Computed values

compound; functional; remark; result
crystal of GaN with magnesium doping of 10^16.5 per cm³, thermally annealed at 650 °C following 650 °C growth at anion share 1 under hydrogen at 10^0 bar; r²SCAN; hydrogen from H2 or its compound with the anion, whichever gives it the lower chemical potential; "E_F at room temperature 0.230 eV; acceptor depth 0.218 eV"
crystal of ZnO with sodium doping of 10^17 per cm³, thermally annealed at 900 °C following 1000 °C growth at anion share 1 under hydrogen at 10^0 bar; HSE (33% exact exchange) defect energies in mass-action equations; hydrogen from H2 or its compound with the anion, whichever gives it the lower chemical potential; "E_F at room temperature 0.425 eV; log₁₀ solid solubility (cm⁻³) 17.72; dopant supersaturation -0.274 eV"
(Al, Si)-codoped GeO2 (10^15.3 and 10^17.8 cm⁻³, respectively) grown at 950 °C, an anion share of 1 and a hydrogen partial pressure of 10^0 bar; r²SCAN; hydrogen from H2 or its compound with the anion, whichever gives it the lower chemical potential; "E_F at room temperature 0.257 eV; acceptor depth 0.112 eV; log10 of the compensating charge concentration in cm⁻³ 12.62; log₁₀ solid solubility (cm⁻³) 20.38; dopant supersaturation -0.184 eV"